Calculated properties

We ran HSE03 on YSAt in P2₁/m (remark: doubtful) and found that its hole mass (harmonic mean over directions) is 0.548 m_e. We ran r²SCAN+D4+SOC on La₂Lu₂S₄TeSe in C2 and found that its formation energy is -2.26 eV per atom. We ran r2SCAN on Pb₂ZrTiO₆ in Cm (biaxial ε∥ = -3%, (010) plane) (remark: without LO-TO splitting) and found that its highest zone-center phonon frequency is 794 cm⁻¹. When WO₂ in P2₁/c is calculated with r2SCAN, the density of states within about 0.4 eV of the Fermi level is 0.146 states/eV per atom.